Calculations on a Ga dangling bond with three N back-bonds plus an added F atom near the interface between SiO₂ and GaN(11̄00) (0.6 Å into the GaN from interface 1) with DFT (r2SCAN) (remark: one site in one model; the site was built around H, so may be tight; a lower structure may be missing; not checked against measurements) yield a binding energy (positive if bound) relative to a free F atom (charge 0 before and after) of 5.23 eV, a binding energy (positive if bound) relative to a free F atom (Fermi level at the VBM of GaN) of 3.06 eV, a binding energy (positive if bound) relative to a free F atom (Fermi level at mid-gap of GaN) of 4.24 eV and a binding energy (positive if bound) relative to a free F atom (Fermi level at the CBM of GaN) of 5.23 eV. With hybrid DFT (HSE06), we obtain for Y- and H-doped o-ZrO₂ (Pca2₁), Y on 3.12% of cation sites and H on 1.56% of anion sites (stress-free, one quasi-random Zr31YO63H cell, single domain, axis 1 the long one and 3 along the polarization as counted from fluorite) (remark: not checked against measurements) an elastic constant C44 of 88 GPa, an elastic constant C55 of 80 GPa and an elastic constant C66 of 118 GPa.